Computed values

PBE0-D3(BJ)//ωB97X-D3(BJ) gives dissociative electron attachment to gas-phase SF5Br yielding F⁻ and SF4Br (remark: not checked against measurements; a species has a lower, rearranged form) a thermochemical threshold energy at 0 K of 0.87 eV.
HSE06 ΔSCF on r²SCAN geometries predicts that a Ga atom (with a share of the trapped electrons; neighbours O at 1.87, 1.89 and 1.94 Å; nearest metal Ga at 2.42 Å; 3.14 Å from the defect) at interstitial H (charge -1; as a hydroxyl; nearest metals Ga at 2.4 Å, Zn at 2.6 Å, In at 2.6 Å, Ga at 3.0 Å and Ga at 3.1 Å) in amorphous InGaZnO4 with a low mass density of 4.75 g cm⁻³ (remark: not checked against measurements; a learned potential made the glass; metals trap two of the electrons, and in HSE06 such forms are almost never as stable as charge +1; includes a lasting rearrangement of the glass; without the cell's charged background, about 0.2 eV higher per unit of positive charge) has a core-level Ga 2p binding-energy shift (relative to its element's mean in the defect-free film) of -0.61 eV.
r2SCAN predicts that a Ga atom (bonded to 4 O; to 5 O without the defect; 2.52 Å from the defect) at an O vacancy holding two H (charge 0; as two H on metals; the missing O was bonded to 1 In and 2 Ga; nearest metals Ga at 1.8 Å, In at 2.1 Å, Ga at 2.5 Å, Zn at 3.3 Å and Ga at 3.4 Å) in amorphous oxide with a metal composition of In:Ga:Zn = 2:3:1 (remark: such values missed their lab check; a learned potential made the glass) has a quadrupole coupling C_Q of ⁷¹Ga of 12.9 MHz and a field-gradient asymmetry η of 0.43.
r²SCAN with HSE06 band edges predicts that a substitutional Cr impurity at the Hf site in monoclinic HfZrO4 (space group P21) (atomically ordered alloy) (remark: such peaks were too low in GaN; this method missed its lab check on levels) has an emission peak if radiative (electron capture at charge 0) of 2.50 eV.
DD-RSH-CAM gives a substitutional Si impurity at the Zr site in m-ZrO2 (remark: this charge state isn't settled) a distance from the Si atom to its nearest neighbour, O (charge 0) of 1.63 Å, a displacement of the Si atom from the lattice site (charge 0) of 0.57 Å, a distance from the Si atom to its nearest neighbour, O (charge -1) of 1.64 Å, a displacement of the Si atom from the lattice site (charge -1) of 0.69 Å, a distance from the Si atom to its nearest neighbour, O (charge -2) of 1.75 Å and a displacement of the Si atom from the lattice site (charge -2) of 0.54 Å.
PBEsol predicts that In on Co's site in fluorite-type CoSi2 (space group Fm-3m) (remark: not checked against measurements) has an isotropic principal value of the elastic dipole (positive if it expands the crystal) of 22.4 eV.
rev-vdW-DF2//r²SCAN+rVV10 predicts that the reaction O-H* + MoOCl4 → O-MoOCl3* + HCl on TiN(111) with a full monolayer of O at the next-layer N lattice sites and 1/3 ML H bonded to O (0.93 nm² surface unit cell) (remark: not checked against measurements) has a reaction energy (from the separated reactants to the adsorbed products) of -1.16 eV, a reaction energy (from the separated reactants to the separated products) of -0.74 eV and a desorption energy of the gaseous product of 0.43 eV.
r2SCAN predicts that hcp Ti (30-32)[1-210] symmetric tilt boundary (remark: this method missed its lab check; may depend on the cell's size) has a grain boundary energy of 0.626 J/m² and an excess volume per area of -0.02 Å.
rev-vdW-DF2//r²SCAN+rVV10 gives the reaction Al(hfac)2* + F* → Al vacancy + AlF(hfac)2(g) at a top Al atom (originally bonded to 5 F) on α-AlF3 (11-20) surface (surface unit cell of 1.39 nm²) (remark: not checked against measurements; a state may be metastable) a desorption energy of the etch product of 4.00 eV.
PBE0-D3(BJ)//ωB97X-D3(BJ) predicts that the gas-phase dissociative ionization e⁻ + GeCl2(thf) → GeCl2⁺ + THF + 2 e⁻ (thf: tetrahydrofuran) (remark: not checked against measurements) has a thermochemical threshold energy at 0 K of 10.81 eV.
PBEsol predicts that Ni diffusion along the Σ5 (310)[001] symmetric tilt grain boundary in fcc Ag (remark: the same calculation in r2SCAN missed its lab check) has an energy of the substitutional Ni above the most stable state of Ni there of 0.25 eV, an energy of the pair of substitutional Ni and a vacancy on Ag sites above the most stable state of Ni there of 0.82 eV and an energy of the Ni interstitial or interstitialcy above the most stable state of Ni there of 0.00 eV.
r2SCAN predicts that SiO2 (space group P3121) (α-quartz structure, in shear on (01-11) along [-12-1-3], other stresses relaxed) (remark: the indices depend on the axes' setting, which may be turned 180° about c from the usual one) has a shear modulus (at small strain) of 36 GPa.
r²SCAN+rVV10 gives the reaction SiHCl3(g) → SiCl3* + H* (dissociative adsorption) at two neighbouring atoms of a step's edge (bare C and bare C) on stepped (0001) surface of 4H-SiC (bilayer step height), all other surface sites capped by H (surface cell area 2.62 nm²) (remark: not checked against measurements) an adsorption energy before reaction (negative if bound) of -0.35 eV and a reaction energy (from the separated reactants to the product) of -3.24 eV.
RPBE on r²SCAN+rVV10 geometries predicts that one K atom on free-standing pristine monolayer 1T-HfS2 (remark: the same calculation in r2SCAN+rVV10 missed its lab check; may not be converged) has an energy relative to the free atom (at the transition state for passing through) of 3.99 eV.
rev-vdW-DF2 gives breakdown of CCCHCC already adsorbed on Al/Rh-terminated RhAl(110) into CHCC* and C2* (remark: not checked against measurements) a reaction energy (each species adsorbed separately) of 0.77 eV.
ωB97M-V/SMD//B3LYP-D4 gives F⁻-induced Ge-Ge bond breaking in GeH(GeH3)F-GeH3 (a germanium cluster model) in water (1 M etchant, 3 more waters treated explicitly, associative channel) (remark: this method missed its lab check; ωB97M-V's barriers for Ge and SiGe are far above those from measured etch rates) a Gibbs energy barrier at 25 °C (largest rise from the reactants or any minimum reached first) of 125.7 kJ/mol, a log10 of the Eyring rate per bond in s⁻¹ (25 °C, 1 mol/L of etchant) of -9.2 and a log10 of the second-order Eyring rate constant per bond in L mol⁻¹ s⁻¹ (25 °C, dilute limit) of -9.2.
r²SCAN ΔSCF on r²SCAN+rVV10 geometries gives a Zr atom (bonded to 3 N and 5 C, and to N of the surface) of intact adsorbed ZrCp(NMe2)3 on a-Si3N4 surface at coverages of 4.3 nm⁻² for NH2 and 4.3 nm⁻² for NH (areal coverage of 0.86 per square nanometer) (remark: its lab check passed, but had no case like this; one small patch, and a learned potential made the glass; the surface is metastable, as it has a lower form; partly dissociated, with a bond stretched by over 18%; its calibration, in a metal, may not carry over; a bond of the surface opens; less sure for a transition metal in a compound) a core-level Zr 3d5/2 binding energy (from the vacuum level of the adsorbate-free surface, calibrated to one measured line) of 185.54 eV.
B2GP-PLYP-D3(BJ)//ωB97X-D3(BJ) gives Ga(OH)(g) dissociating to Ga(g) and OH(g) (remark: not checked against measurements) a bond dissociation energy at 0 K of 4.70 eV.
HSE06 on r²SCAN+rVV10 geometries predicts that 2H-MoSe2:Nb (P63/mmc, 12.5% Mo-site substitution, [Nb] = 2.0×10²¹ cm⁻³) (layered crystal in bulk form, neutral dopant superlattice, r2SCAN+rVV10 cell parameters of the undoped host, SOC excluded) (remark: not checked against measurements) has a number of free holes per dopant of 1 and a theoretical band gap of the undoped host of 1.388 eV.
PBEsol ΔSCF on r²SCAN+rVV10 geometries predicts that an F atom (bonded to B, and to Hf of the surface) of intact adsorbed BF3 on amorphous HfO2 surface with OH at an areal density of 6.7 nm⁻² (areal coverage of 0.84 per square nanometer) (remark: its lab check passed, but had no case like this; one small patch, and a learned potential made the glass; a bond of the surface opens) has a core-level F 1s binding energy (from the vacuum level of the adsorbate-free surface, calibrated to one measured line) of 690.65 eV.
r2SCAN predicts that a Zn atom (bonded to 4 O; 3.88 Å from the defect) at interstitial H (charge -1; as H on metal; nearest metals Zn at 1.7 Å, In at 1.8 Å, Zn at 2.5 Å, In at 2.8 Å and Zn at 3.3 Å) in amorphous In-Zn-O with In:Zn = 1:1 (remark: such values missed their lab check; a learned potential made the glass; usually not the lowest form at this charge) has a quadrupole coupling C_Q of ⁶⁷Zn of -24.9 MHz and a field-gradient asymmetry η of 0.56.
scalar-relativistic r²SCAN gives an isolated pair of neutral Ar and Sn atoms (lowest electronic state found, spin-unrestricted) an expectation value of S² (2 Å apart) of 2.01, an expectation value of S² (2.2 Å apart) of 2.01, an expectation value of S² (2.4 Å apart) of 2.01, an expectation value of S² (2.6 Å apart) of 2.01, an expectation value of S² (2.8 Å apart) of 2.01 and an expectation value of S² (3 Å apart) of 2.01.
LAK predicts that N on O's site in a stack of orthorhombic Hf0.5Zr0.5O2 between W(001) electrodes with 6.0 more O per nm² (in orthorhombic Hf0.5Zr0.5O2, 9.1 Å from the outermost electrode plane at interface 2, site coordinated by 2 Hf and 1 Zr, 7.5×10¹³ cm⁻²) (remark: one site in one model; not checked against measurements) has a formation energy at the electrode's Fermi level (against N2 molecules and O2 molecules) of 3.86 eV.
r2SCAN predicts that an O atom (bonded to 2 In and 1 Ga; 2.69 Å from the defect) at an O vacancy holding one H (charge -1; as H on metal; the missing O was bonded to 3 In and 1 Ga; nearest metals Ga at 1.6 Å, In at 2.3 Å, In at 2.6 Å, In at 3.0 Å and In at 3.6 Å) in amorphous In-Ga oxide (In:Ga = 3:1) (remark: such values missed their lab check; a learned potential made the glass; it may ionize in a larger cell; metals trap two of the electrons, and in HSE06 such forms are almost never as stable as charge +1) has a quadrupole coupling C_Q of ¹⁷O of 5.36 MHz and a field-gradient asymmetry η of 0.73.